Calculated properties

CaCu12 (C2/m), neutral carbon interstitial, 26-atom cell / DFT (r2SCAN) / density of states within about 0.4 eV of the Fermi energy 0.326 states/eV per atom
CaSi3 (I4/mmm), calcium-site magnesium (17-fold site), 1 in 16 / AM05 / density of states within about 0.4 eV of the Fermi energy 0.354 states/eV per atom
Fe6Pd3PtNi4 (P1) / DFT-PBEsol / density of states within about 0.4 eV of the Fermi energy 1.005 states/eV per atom / spin polarization P close to the Fermi level -47.99 % / largest local magnetic moment (spin contribution) 2.821 μ_B / ΔE_mix vs. C2/m Fe3Pt2Ni2 and C2/m Fe3Pd2Ni2 -1.73 meV per atom
Ca2Au4Ga3Sn (P-4m2) / hybrid DFT (HSE06) / density of states within about 0.4 eV of the Fermi energy 0.334 states/eV per atom
Ca2PdZn7 (P-4m2), neutral antisite palladium on the zinc sublattice (site 1 of 5), 30-atom cell / DFT-PBEsol (remark: doubtful) / density of states within about 0.4 eV of the Fermi energy 0.407 states/eV per atom
Co2Al5 (P63/mmc) / hybrid DFT (HSE06) / density of states within about 0.4 eV of the Fermi energy 0.146 states/eV per atom
Zr3IrRh2Zn3 (P31m) / DFT-PBEsol / density of states within about 0.4 eV of the Fermi energy 0.710 states/eV per atom
MgPtAs (F-43m) / DFT (r2SCAN) / density of states within about 0.4 eV of the Fermi energy 0.418 states/eV per atom